Computed values

Task: estimate the DFT (r2SCAN) result for Ga4NiSc5 (No. 123).
Answer: reflectance (450 nm) 52 %, reflectance (550 nm) 54 %, reflectance (633 nm) 55 % and reflectance (650 nm) 56 %

Task: estimate the DFT (r2SCAN) result for Ag2In4Zr3 (No. 12).
Answer: reflectance (450 nm) 45 %, reflectance (550 nm) 44 %, reflectance (633 nm) 47 % and reflectance (650 nm) 48 %

Q: What does DFT (r2SCAN) give for Ca2Zn3InGa4 (P-4m2)?
A: The reflectance (450 nm) is 58 %, the reflectance (550 nm) is 54 %, the reflectance (633 nm) is 58 % and the reflectance (650 nm) is 59 %.

Q: What does r²SCAN+rVV10 give for vacancy-ordered double perovskite Cs2I6Pd?
A: The reflectance (450 nm) is 17 %, the reflectance (550 nm) is 7 %, the reflectance (633 nm) is 15 % and the reflectance (650 nm) is 23 %.

Task: estimate the DFT (r2SCAN) result for IrSc2Zr (No. 63).
Answer: reflectance (450 nm) 46 %, reflectance (550 nm) 53 %, reflectance (633 nm) 54 % and reflectance (650 nm) 54 %

Q: What does DFT (r2SCAN) give for IrMg6Pd5 (No. 65)?
A: The reflectance (450 nm) is 56 %, the reflectance (550 nm) is 62 %, the reflectance (633 nm) is 64 % and the reflectance (650 nm) is 64 %.

Task: estimate the r²SCAN+rVV10 result for InIr2Te3 (No. 164).
Answer: reflectance (450 nm) 48 %, reflectance (550 nm) 48 %, reflectance (633 nm) 48 % and reflectance (650 nm) 48 %

Q: What does DFT (r2SCAN) give for AuCoSc2 (No. 123)?
A: The reflectance (450 nm) is 45 %, the reflectance (550 nm) is 48 %, the reflectance (633 nm) is 44 % and the reflectance (650 nm) is 44 %.

Q: What does DFT (r2SCAN) give for Ag3Ga (Imm2)?
A: The reflectance (450 nm) is 78 %, the reflectance (550 nm) is 75 %, the reflectance (633 nm) is 76 % and the reflectance (650 nm) is 76 %.

Q: What does DFT (r2SCAN) give for BiSbTi (No. 69)?
A: The reflectance (450 nm) is 59 %, the reflectance (550 nm) is 57 %, the reflectance (633 nm) is 58 % and the reflectance (650 nm) is 58 %.

Q: What does DFT (r2SCAN) give for hcp Na?
A: The reflectance (450 nm) is 95 %, the reflectance (550 nm) is 96 %, the reflectance (633 nm) is 96 % and the reflectance (650 nm) is 96 %.

Task: estimate the DFT (r2SCAN) result for Ag5Sr2Zn4 (No. 69).
Answer: reflectance (450 nm) 65 %, reflectance (550 nm) 77 %, reflectance (633 nm) 79 % and reflectance (650 nm) 78 %

Task: estimate the DFT (r2SCAN) result for Al3Cu2Ru (No. 123).
Answer: reflectance (450 nm) 48 %, reflectance (550 nm) 49 %, reflectance (633 nm) 56 % and reflectance (650 nm) 56 %

Task: estimate the DFT (r2SCAN) result for Ge2NbTaY2 (No. 115).
Answer: reflectance (450 nm) 50 %, reflectance (550 nm) 46 %, reflectance (633 nm) 48 % and reflectance (650 nm) 49 %

Task: estimate the DFT (r2SCAN) result for B4HfRu (No. 65).
Answer: reflectance (450 nm) 47 %, reflectance (550 nm) 48 %, reflectance (633 nm) 50 % and reflectance (650 nm) 50 %

Task: estimate the DFT (r2SCAN) result for Sc5IrPt2In2 (P4/mbm).
Answer: reflectance (450 nm) 51 %, reflectance (550 nm) 55 %, reflectance (633 nm) 56 % and reflectance (650 nm) 56 %

Q: What does DFT (r2SCAN) give for AlCu4Y5 (No. 123)?
A: The reflectance (450 nm) is 41 %, the reflectance (550 nm) is 46 %, the reflectance (633 nm) is 48 % and the reflectance (650 nm) is 48 %.

Task: estimate the DFT (r2SCAN) result for Sc2HfGaC (P4/mmm).
Answer: reflectance (450 nm) 55 %, reflectance (550 nm) 51 %, reflectance (633 nm) 48 % and reflectance (650 nm) 48 %

Q: What does DFT (r2SCAN) give for Au4CaCuGa2 (No. 166)?
A: The reflectance (450 nm) is 60 %, the reflectance (550 nm) is 70 %, the reflectance (633 nm) is 77 % and the reflectance (650 nm) is 77 %.

Q: What does DFT (r2SCAN) give for AuTaTi2 (No. 123)?
A: The reflectance (450 nm) is 49 %, the reflectance (550 nm) is 54 %, the reflectance (633 nm) is 57 % and the reflectance (650 nm) is 58 %.

Q: What does DFT (r2SCAN) give for LaAuAl2 (Cmcm)?
A: The reflectance (450 nm) is 59 %, the reflectance (550 nm) is 61 %, the reflectance (633 nm) is 57 % and the reflectance (650 nm) is 56 %.

Q: What does DFT (r2SCAN) give for AuMg2Y (No. 63)?
A: The reflectance (450 nm) is 70 %, the reflectance (550 nm) is 67 %, the reflectance (633 nm) is 68 % and the reflectance (650 nm) is 68 %.

Task: estimate the DFT (r2SCAN) result for PrCu2Si2 (I4/mmm).
Answer: reflectance (450 nm) 48 %, reflectance (550 nm) 48 %, reflectance (633 nm) 53 % and reflectance (650 nm) 54 %

Task: estimate the r²SCAN+rVV10 result for Ca2Sb2Zn (No. 72).
Answer: reflectance (450 nm) 43 %, reflectance (550 nm) 41 %, reflectance (633 nm) 41 % and reflectance (650 nm) 40 %